{"compound": "PdMn2", "space_group": "Immm, no. 71", "method": "DFT (r2SCAN)", "largest atomic magnetic moment [Bohr magnetons]": 3.96, "magnetization [T]": 0.00, "abs((N_↑ − N_↓)/(N_↑ + N_↓)) at EF [%]": 0.00, "FM stabilisation energy against the most favourable competing order [meV per magnetic atom]": -283.9}
{"compound": "VBO4", "space_group": "C2221", "method": "DFT (r2SCAN)", "total magnetic moment per atom [Bohr magnetons per atom]": 0.00}
{"compound": "CdZnTeSe", "space_group": "R3m", "method": "r2SCAN+rVV10", "compression modulus [GPa]": 53}
{"compound": "TlGa2(BO3)3", "space_group": "C2/c", "system": "(10-2) surface", "method": "r2SCAN+rVV10", "semilocal ionization energy [eV]": 7.93, "EA (semi-local DFT) [eV]": 4.80}
{"compound": "MgRb4F6", "space_group": "R-3c, no. 167", "method": "r2SCAN+rVV10", "computed bandgap [eV]": 6.45}
{"compound": "Cd5ZnS6HCl", "space_group": "Pmn2_1, no. 31", "method": "r2SCAN+rVV10", "crystal density [g cm⁻³]": 4.37, "ΔE vs. competing phases [meV atom⁻¹]": 31, "cohesion energy [eV atom⁻¹]": 2.97}
{"compound": "VLi4Na2SbS8", "space_group": "P-42m, no. 111", "method": "r2SCAN+rVV10", "total magnetic moment per atom [Bohr magnetons per atom]": 0.00}
{"compound": "Cu3Hg2Be2Ga3Te10", "space_group": "C2", "method": "hybrid DFT (HSE06)", "computed minimum vertical gap between the valence and conduction bands [eV]": 1.35, "computed E_gap with SO coupling [eV]": 1.11}
{"compound": "Pt2NiP6", "space_group": "P-3, no. 147", "method": "the study of doping limits (r2SCAN, against HSE06's band edges)", "p-type doping limit relative to the valence band maximum [eV]": -0.51}
{"compound": "In3NaP2Te2", "space_group": "P-4m2, no. 115", "method": "DFT (r2SCAN)", "total magnetic moment per atom [Bohr magnetons per atom]": 0.00}
{"compound": "AuI", "space_group": "P3_221, no. 154", "method": "DFT (r2SCAN)", "computed minimum vertical gap between the valence and conduction bands [eV]": 2.85, "computed E_gap with SO coupling [eV]": 2.43}
{"compound": "Ni8Fe7Ge8", "space_group": "F-43m, no. 216", "method": "DFT (r2SCAN)", "G [GPa]": 50, "Young's modulus of elasticity [GPa]": 133}
{"compound": "PaGaO4", "space_group": "I4_1/a, no. 88", "system": "neutral vacant oxygen site (VO), oxygen-rich environment", "method": "hybrid DFT (HSE06)", "formation enthalpy [eV]": 4.83}
{"compound": "Bi2InNi5", "space_group": "I4/mmm, no. 139", "method": "DFT (r2SCAN)", "formation energy from the elements [eV atom⁻¹]": 0.02}
{"compound": "CuZnGaSe3", "space_group": "Cm", "method": "hybrid DFT (HSE06)", "computed bandgap [eV]": 1.16}
{"compound": "Al3LiNaK5Ge2O12(011) slab", "space_group": "P1, no. 1", "method": "DFT (r2SCAN)", "E_surf [J/m^2]": 0.91}